Calculated properties

## HfZrN2 (P63/mmc)
HSE06 results
computed band gap: 0.00 eV

## TaRuRhCu (Pmmm)
HISS results
computed band gap: 0.00 eV

## In₂Al₃P₄As (R3m, no. 160)
PBE0 results
computed band gap: 2.07 eV

## Cs₂RbRhCl₆ (Fm-3m, no. 225), +4.5% shear strain between [110] and [001]
LMBJ results
computed band gap: 2.90 eV

## RbLi2Bi (Pmmn), on the lattice of CsLi2Bi
PBEsol+SOC results
remark: doubtful: the gap is so narrow that the bands may be crossed or inverted
computed band gap: 0.05 eV

## Cd₃SnS₂Te₂ (P3m1, no. 156), at 6 GPa
HSE06 results
computed band gap: 0.72 eV

## SnPb₂O₄ (P1, no. 1)
HSE06 results
computed band gap: 2.88 eV

## ScGa₄N₅ (I4/m, no. 87)
r2SCAN results
computed band gap: 2.05 eV

## Sn2PtSe6 (P-31m)
HSE06 results
computed band gap: 1.51 eV

## γ-CuTi-type TiAg, +1.6% uniaxial strain along [110]
SCAN results
computed band gap: 0.00 eV

## RbClF (I4/mmm, no. 139), on the lattice of CsClF
TPSS results
computed band gap: 3.17 eV

## HfSeTe (P3m1), +1.2% uniaxial strain along [11-20]
r2SCAN+D3(BJ) results
computed band gap: 0.00 eV